First-principles data

| Formula | Symmetry | System | Functional | Remark | Result |
|---|---|---|---|---|---|
| Ce$_2$O$_2$S(10$\bar{1}$1) | P$\bar{3}$m1 | 12.1 Å thick layer | PBEsol | - | near-Fermi-level density of states (DOS, window half-width ≈ 0.2 eV) 2.393 states/eV per atom; spin polarisation of the electronic states near the Fermi level 93.15 %; largest atomic spin magnetic moment 0.809 Bohr magnetons |
| LaCu2BiO2Se2 | P4mm | As substituting for Se (site 2 of 2), 1 in 8 | HSE06 | doubtful | net spin magnetization integrated over the cell 1 Bohr magnetons |
| CoNi(0001) | R$\bar{3}$m | 8.0 Å thick layer | HSE06 | doubtful: the run may have ended in a false, metastable or unconverged electronic or spin state | magnetic moment per atom 1.39 Bohr magnetons per atom |
| HfSSe$_3$Zr | - | 2D sheet | HISS | doubtful | electron affinity χ 4.96 eV |
| Fe$_3$La$_2$(10$\bar{1}$0) | P$\bar{3}$m1 | 10.5 Å thick layer | MS-PBEl | - | theoretical band gap E$_g$ 0.00 eV |
| HfN$_3$NbTi(11$\bar{2}$0) | P3m1 | 7.7 Å thick layer | PBEsol | - | theoretical band gap E$_g$ 0.00 eV |
| Hf2NbVN4 | Cm | - | rMS-RPBEl | - | near-Fermi-level density of states (DOS, window half-width ≈ 0.2 eV) 0.232 states/eV per atom |
| Al$_2$CNSc$_6$ | I4/mmm | Ge incorporated on the Al sublattice, 1 of 6 replaced | r2SCAN | - | near-Fermi-level density of states (DOS, window half-width ≈ 0.4 eV) 0.366 states/eV per atom |
| BiScSe$_3$(010) | P2$_1$/m | 7.9 Å thick layer | BEEF-vdW | - | electron affinity χ 4.37 eV |
| MoTa$_5$(010) | Cmmm | 13.8 Å thick layer | r2SCAN | - | E$_{vac}$ − E$_F$ 4.85 eV |
| In2CAt2 | P-3m1 | - | rev-vdW-DF2 | - | near-Fermi-level density of states (DOS, window half-width ≈ 0.4 eV) 0.383 states/eV per atom |
| Co$_7$CuTa$_3$Ti | P3m1 | Fe incorporated on the Co sublattice (next to 6 Co), 1 of 21 replaced | r2SCAN | doubtful | lattice parameter a 4.747 Å; cell length c 7.903 Å; average distance from the impurity site to the 6 nearest atoms 2.434 Å; relative change in volume per atom 0.192 % |
| In$_2$Sn$_5$ | Immm | - | HSE06 | - | theoretical band gap E$_g$ 0.00 eV |
| Ni$_3$V | Pmmn | - | HSE06 | - | theoretical band gap E$_g$ 0.00 eV |
| InSSbSe$_2$ | P3m1 | 2D sheet, 2-layer-thick film | HSEsol | doubtful | ionization potential 5.07 eV |
| AuPt$_3$Zn$_4$(110) | P4/mmm | 6.0 Å thick layer | WC | - | E$_{vac}$ − E$_F$ 4.40 eV |
| As$_2$K$_2$Si | Ibam | Ga incorporated on the Si sublattice, 1 of 10 replaced | PBEsol | - | substitutional energy 0.34 eV |
| Zr6InAl | P4/mmm | Pb substituting for In, 1 in 4 | PBEsol | - | substitutional energy 0.31 eV |
| HgS$_4$SeZn$_4$ | Imm2 | - | PBEsol+D3(BJ) | - | hole effective mass m$_h$* harmonically averaged over directions 0.314 m0 |
| CrIr$_7$ | Fm$\bar{3}$m | Pt incorporated on the Ir sublattice (next to 12 Ir), 1 of 28 replaced | OFR2 | - | near-Fermi-level density of states (DOS, window half-width ≈ 0.4 eV) 0.846 states/eV per atom; spin polarisation of the electronic states near the Fermi level 14.37 %; largest atomic spin magnetic moment 2.353 Bohr magnetons |
| Al$_3$CuY$_2$(11$\bar{2}$0) | P3m1 | 4.4 Å thick layer | PBEsol | - | E$_{vac}$ − E$_F$ 3.60 eV |
| NiNb2S4Se2 | C2/m | - | PBEsol | - | near-Fermi-level density of states (DOS, window half-width ≈ 0.2 eV) 0.195 states/eV per atom |
| P$_2$PbSe$_6$Sn$_2$ | P$\bar{3}$ | - | r2SCAN | - | average volume per atom 28.1 Å^3/atom |
| O$_{12}$V$_5$ | P1 | neutral O vacancy defect (site 8 of 12), oxygen-rich, 34 atoms/cell | r2SCAN+rVV10 | doubtful: it includes the strain energy of another functional's geometry | E$_{form}$ 2.95 eV |